According to r2SCAN meta-GGA, the (11-20) face of Sr2AuN [R-3m] (3.8 Å film) has an electron affinity χ of 1.71 eV.

At the optPBE-vdW level, a neutral Si interstitial (Si_i) in Y2Ru3RhSi4 [P-4m2] (30-atom cell, from the pure elements) (remark: doubtful: it includes the strain energy of another functional's geometry) shows an E_f of 3.01 eV.

At the r2SCAN+D3(BJ)-ATM level, trirutile Ta2VO6 (remark: not the ground state) shows a largest local magnetic moment (spin contribution) of 2.215 μ_B.

At the vdW-DF2 level, the (110) face of Y3CoTe [P2_1/m] (6.9 Å film) shows a computed bandgap of 0.00 eV.

According to HISS, a neutral O vacancy (V_O) (next to 2 Fe) in Sr3Fe2GaO9 [P-3m1] (45-atom cell) has a net magnetic moment of the simulation cell (spin only) of 23 μ_B and a largest local magnetic moment (spin contribution) of 3.597 μ_B.

According to GGA-PBEsol, the (010) face of MgCdZnTe3 [Imm2] (6.7 Å film) has an electron affinity χ of 3.62 eV.

At the GGA-PBEsol level, Fe substituting for Co (site 1 of 3) in TiRu2IrCo4 [C2/m] (1 in 16) shows an electronic density of states near the Fermi level (within about 0.4 eV) of 1.262 states/eV per atom, a spin polarization around the Fermi energy of -0.22 %, a net magnetic moment of the simulation cell (spin only) of 0.450 μ_B and a largest local magnetic moment (spin contribution) of 1.473 μ_B.

According to r2SCAN meta-GGA, Sc2FeAu [P4/mmm] has a unit-cell edge length a of 3.217 Å and a c-axis length of 6.589 Å.

According to r2SCAN meta-GGA, Cu2HgGeTe4 [Pmn2_1] has a mean atomic volume of 28.7 Å^3/atom.

According to r2SCAN meta-GGA, W substituting for Fe in L12 Fe3Ga [Pm-3m] (1 in 24) (remark: doubtful: it includes the strain energy of another functional's geometry) has a substitution energy E_sub of 1.63 eV.

At the r2SCAN meta-GGA level, a Sb atom occupying a Se lattice site (Sb_Se) (4-fold site) in PbCd3Se2Te2 [Cm] (1 in 8) (remark: doubtful) shows a net magnetic moment of the simulation cell (spin only) of 0.333 μ_B and a largest local magnetic moment (spin contribution) of 0.048 μ_B.

According to r2SCAN meta-GGA, SrCaLa2Ag2Te6 [Pm] has a crystal density of 5.826 g/cm³, a ⟨dNN⟩ of 3.041 Å, a unit-cell edge length a of 9.235 Å, a unit-cell edge length b of 4.409 Å, a c-axis length of 9.925 Å and a β angle of the conventional unit cell of 102.0 deg.